At the hybrid DFT (HSE06) level, RbMg$_2$AsSe [I$\bar{4}$m2, No. 119] (-1.5% biaxial strain in the (001) plane, other dimensions held) shows a computed smallest direct gap of 1.562 eV. At the PBE0 level, In$_5$ScN$_6$ [P31m, No. 157] shows a computed smallest direct gap of 2.310 eV. At the HSE06@PBE level, SnSi5N8 [R-3m] shows a computed smallest direct gap of 3.807 eV. According to hybrid DFT (HSE06), WMoS$_3$Te [P3m1, No. 156] (-1.5% biaxial strain in the (0001) plane) has a computed smallest direct gap of 1.443 eV. At the PBE0@PBE level, zirconia (ZrO$_2$) [P4$_2$/nmc, No. 137] shows a computed smallest direct gap of 6.905 eV. When ZrO2 (tetragonal, P42/nmc) is measured, the smallest direct gap is 5.87 eV (film, nanostructure, 5 nm layers in Al2O3 nanolaminate, Al2O3 absorption subtracted, optical transmission and reflection). At the B3LYP level, SnSi$_4$C$_5$ [P3m1, No. 156] (+1.5% biaxial strain in the (11-20) plane, other dimensions held) shows a computed smallest direct gap of 3.705 eV. At the GW (G0W0 from PBE) level, wurtzite GaN [P63mc] shows a computed smallest direct gap of 2.827 eV. Experiment gives it a band gap of 3.44 eV (hexagonal, 298 K). According to HSE06@PBE, Al8C4S3O [R3m] (+1.5% biaxial strain in the (0001) plane, other dimensions held) has a computed smallest direct gap of 1.295 eV. At the DFT (PBEsol) level, AgCuO [Cmme, No. 67] (at 2.5 GPa) (remark: doubtful) shows a computed smallest direct gap of 0.240 eV. According to GLLB-SC, YScTa$_2$O$_8$ [P2, No. 3] (+1.5% biaxial strain in the (001) plane, other dimensions held) has a computed smallest direct gap of 6.859 eV. According to HSEsol, GaAlPSb [Pmm2] (on the lattice of GaAlAsSb) (remark: doubtful: the step to a band edge, which was taken from another method's bands, may not hold here) has a computed smallest direct gap of 0.917 eV. According to HSE06@PBE, KLiTa$_2$O$_6$ [R32, No. 155] has a computed smallest direct gap of 4.382 eV. According to GW (G0W0 from PBEsol), hexagonal germanium dioxide has a computed smallest direct gap of 6.160 eV. When it is measured, the band gap is 6.6 eV (hexagonal, quartz type). At the HSE06@PBE level, NaLiNb$_2$O$_6$ [R3, No. 146] (+1.6% biaxial strain in the (11-20) plane) shows a computed smallest direct gap of 5.007 eV. According to HSE06@PBE, monoclinic aluminum niobate [C2/m, No. 12] has a computed smallest direct gap of 5.747 eV. According to PBE0, zinc-blende AlP [F-43m] (+2.25% shear strain between [110] and [001]) has a computed smallest direct gap of 4.945 eV. In experiments on unstrained AlP (zincblende, F-43m), the smallest direct gap is 3.62 eV (298 K). At the PBE+D3 level, Na$_5$AuO$_2$S [P4/mmm, No. 123] (-2.4% biaxial strain in the (001) plane) shows a computed smallest direct gap of 2.212 eV. At the HSE06@PBE level, Si$_2$GeN$_4$ [P2$_1$/m, No. 11] (-1% uniaxial strain along [100]) shows a computed smallest direct gap of 5.559 eV. At the HSE06@PBE level, W$_2$MoO$_9$ [P$\bar{3}$m1, No. 164] (+0.75% biaxial strain in the (0001) plane) shows a computed smallest direct gap of 2.148 eV. According to DFT (PBEsol), willemite-II silicon nitride (-1.2% biaxial strain in the (111) plane) has a computed smallest direct gap of 4.103 eV. Measurements on unstrained Si3N4 (c (cubic), Fd-3m) find a band gap of 4.8 eV. At the DFT (PBEsol) level, InGaO$_3$ [R3c, No. 161] (+4.5% uniaxial strain along [0001]) shows a computed smallest direct gap of 1.531 eV. Measurements on unstrained InGaO3 (β-Ga2O3 type, C2/m) find a band gap of 3.3 eV (approximate). According to HSE06@PBE, Cs2CdHgF6 [Fm-3m] has a computed smallest direct gap of 3.670 eV. At the GFN1-xTB (tight binding) level, Ge$_5$Si$_3$ [P3m1, No. 156] (at 1 GPa) shows a computed smallest direct gap of 0.755 eV. At the DFT-LDA level, Sn$_2$S$_3$Se [Cm, No. 8] (+1.5% biaxial strain in the (100) plane) shows a computed smallest direct gap of 0.856 eV.